Simulation summary

According to HSE06+D3(BJ), the neutral $\mathrm{Vac_{H}}$ defect in VTe$_2$H (R3m) (28-atom cell) has a calculated widest DOS gap near the Fermi level E$_F$ of 0.715 eV, a calculated gap between the highest occupied and lowest unoccupied levels of 0.715 eV, a M$_{tot}$ per cell of 1 μ_B and a highest spin magnetic moment among all atomic sites of 0.553 μ_B.
At the LDA level, the (001) facet of MoGaO$_4$F (P4/nmm) (8.0 Å film) shows a CBM depth below vacuum of 5.3 eV.
According to HSE06, the (10$\bar{1}$0) facet of Ni$_4$Sc$_3$Y (R$\bar{3}$m) (3.8 Å film) has a density of states within about 0.2 eV of the Fermi energy of 0.557 states/eV per atom.
At the HSE06 level, a thin film exposing the (001) face of Sn$_2$CuLi$_2$ (about 10 Å thick, with Ag for the outermost Li) shows a calculated band gap E$_g$ of 0.0 eV.
According to TM, the $\mathrm{Sn_{Ru}}$ defect in Cu$_3$Ru$_4$O$_{12}$ (Im$\bar{3}$) (25% Sn) has a density of states within about 0.4 eV of the Fermi energy of 0.598 states/eV per atom.
At the v2-sregTM level, a neutral Y-on-Ga antisite in Y3CuGa2Al3 (P31m) (27-atom cell) shows a density of states within about 0.4 eV of the Fermi energy of 0.479 states/eV per atom.
According to r²SCAN+SOC, the (001) facet of HfPo (Fm$\bar{3}$m) (11.9 Å film) has an electron work function of 3.4 eV.
At the PBEsol level, Mo$_5$TiTa$_2$ (Fmmm) shows a density of states within about 0.4 eV of the Fermi energy of 0.750 states/eV per atom.
According to HSEsol, Fe$_2$GdB$_2$ (I4/mmm) has a magnetic moment of 1.9 μB per atom.
According to PET-MAD-S 1.6+D3(BJ) (machine-learned potential), the (110) surface of BaTiS4 (C2/c) (12.7 Å film) has a surface energy γ of 0.4 J m⁻².
According to WC, a thin film exposing the (110) face of GaZnSc$_2$ (about 9 Å thick, with Au for the outermost Ga) has a density of states within about 0.2 eV of the Fermi energy of 0.805 states/eV per atom.
At the PET-MAD-S 1.6 (machine-learned potential) level, the (001) facet of SnRbCl$_2$I (P2$_1$/m) (8.2 Å film) shows a surface energy γ of 0.1 J m⁻².
At the HSE06 level, a thin film exposing the (010) face of Zn$_5$Co$_6$Hf (about 12 Å thick ({110} on the underlying cubic axes), with Hg for the outermost Zn) shows a density of states within about 0.2 eV of the Fermi energy of 0.334 states/eV per atom, a spin polarization around the Fermi energy of -0.42 % and a highest spin magnetic moment among all atomic sites of 1.895 μ_B.
According to PBEsol, SnTiS$_4$ (P2$_1$/c) has a calculated band gap E$_g$ of 0.0 eV.
According to PBEsol+SOC, the (110) facet of plutonium diantimonide (Cmce) (8.6 Å film) has an electron work function of 3.7 eV.
According to PBEsol, the neutral $\mathrm{Cu_{Ag}}$ defect in InCuAgY (F$\bar{4}$3m) (32-atom cell) has a density of states within about 0.4 eV of the Fermi energy of 0.372 states/eV per atom.